Simulation summary

DFT-r2SCAN run on LiMg2Hg2 [P4/mbm] finished: width of the photon-energy interval showing hyperbolic behaviour = 0.00 eV, CIELAB chroma = 3, CIE 1976 lightness (L*) = 90, CIELAB a* = 2, b* (yellowness/blueness) = 3, minimum principal-axis plasma energy ħω_p,min = 5.91 eV
r²SCAN+rVV10 run on LiSrBi2Br [I4/mmm] finished: width of the photon-energy interval showing hyperbolic behaviour = 1.56 eV, CIELAB chroma = 10, CIE 1976 lightness (L*) = 84, CIELAB a* = 0.00, b* (yellowness/blueness) = 10, minimum principal-axis plasma energy ħω_p,min = 0.39 eV
DFT-r2SCAN run on BiThTe [P4/nmm] finished: width of the photon-energy interval showing hyperbolic behaviour = 0.83 eV, CIELAB chroma = 7, CIE 1976 lightness (L*) = 68, CIELAB a* = -2, b* (yellowness/blueness) = -7, minimum principal-axis plasma energy ħω_p,min = 1.28 eV
r²SCAN+rVV10 run on Ti2NbAu [P42/mmc] finished: width of the photon-energy interval showing hyperbolic behaviour = 0.00 eV, CIELAB chroma = 6, CIE 1976 lightness (L*) = 84, CIELAB a* = 0.00, b* (yellowness/blueness) = 6, minimum principal-axis plasma energy ħω_p,min = 2.71 eV
r²SCAN+rVV10 run on Lu2NiSn6 [Cmmm] finished: width of the photon-energy interval showing hyperbolic behaviour = 0.00 eV, CIELAB chroma = 4, CIE 1976 lightness (L*) = 81, CIELAB a* = 1, b* (yellowness/blueness) = 3, minimum principal-axis plasma energy ħω_p,min = 3.04 eV
r²SCAN+rVV10 run on AgGe2SbTe4 [P4/mmm] finished: width of the photon-energy interval showing hyperbolic behaviour = 0.00 eV, CIELAB chroma = 2, CIE 1976 lightness (L*) = 91, CIELAB a* = -1, b* (yellowness/blueness) = 2, minimum principal-axis plasma energy ħω_p,min = 2.31 eV
DFT-r2SCAN run on Mg6Ga2Ge [P-62m] finished: width of the photon-energy interval showing hyperbolic behaviour = 0.00 eV, CIELAB chroma = 5, CIE 1976 lightness (L*) = 84, CIELAB a* = 0.00, b* (yellowness/blueness) = -5, minimum principal-axis plasma energy ħω_p,min = 4.04 eV
DFT-r2SCAN run on YAl4B [P6/mmm] finished: width of the photon-energy interval showing hyperbolic behaviour = 0.00 eV, CIELAB chroma = 4, CIE 1976 lightness (L*) = 82, CIELAB a* = 4, b* (yellowness/blueness) = 1, minimum principal-axis plasma energy ħω_p,min = 4.43 eV
DFT-r2SCAN run on LiPtBi [F-43m] finished: width of the photon-energy interval showing hyperbolic behaviour = 0.00 eV, CIELAB chroma = 30, CIE 1976 lightness (L*) = 84, CIELAB a* = 2, b* (yellowness/blueness) = 30, minimum principal-axis plasma energy ħω_p,min = 6.49 eV
DFT-r2SCAN run on Li2NiSi [F-43m] finished: width of the photon-energy interval showing hyperbolic behaviour = 0.00 eV, CIELAB chroma = 20, CIE 1976 lightness (L*) = 82, CIELAB a* = -3, b* (yellowness/blueness) = 19, minimum principal-axis plasma energy ħω_p,min = 7.05 eV
DFT-r2SCAN run on ZrMoSi [Pnma] finished: width of the photon-energy interval showing hyperbolic behaviour = 0.00 eV, CIELAB chroma = 3, CIE 1976 lightness (L*) = 78, CIELAB a* = 0.00, b* (yellowness/blueness) = 3, minimum principal-axis plasma energy ħω_p,min = 2.66 eV
r²SCAN+rVV10 run on LiMg2In2 [R-3m] finished: width of the photon-energy interval showing hyperbolic behaviour = 0.00 eV, CIELAB chroma = 1, CIE 1976 lightness (L*) = 92, CIELAB a* = 0.00, b* (yellowness/blueness) = 0.00, minimum principal-axis plasma energy ħω_p,min = 6.27 eV
r²SCAN+rVV10 run on BaCdSb2 [I4/mmm] finished: width of the photon-energy interval showing hyperbolic behaviour = 1.11 eV, CIELAB chroma = 12, CIE 1976 lightness (L*) = 65, CIELAB a* = -2, b* (yellowness/blueness) = -12, minimum principal-axis plasma energy ħω_p,min = 0.34 eV
DFT-r2SCAN run on MgPd2Sb [Fm-3m] finished: width of the photon-energy interval showing hyperbolic behaviour = 0.00 eV, CIELAB chroma = 7, CIE 1976 lightness (L*) = 74, CIELAB a* = -7, b* (yellowness/blueness) = -2, minimum principal-axis plasma energy ħω_p,min = 5.83 eV
DFT-r2SCAN run on CaCu5-type YCu5 [P6/mmm] finished: width of the photon-energy interval showing hyperbolic behaviour = 0.00 eV, CIELAB chroma = 10, CIE 1976 lightness (L*) = 83, CIELAB a* = 1, b* (yellowness/blueness) = 10, minimum principal-axis plasma energy ħω_p,min = 4.90 eV
DFT-r2SCAN run on PdSn4 [Ccce] finished: width of the photon-energy interval showing hyperbolic behaviour = 0.00 eV, CIELAB chroma = 0.00, CIE 1976 lightness (L*) = 88, CIELAB a* = 0.00, b* (yellowness/blueness) = 0.00, minimum principal-axis plasma energy ħω_p,min = 4.33 eV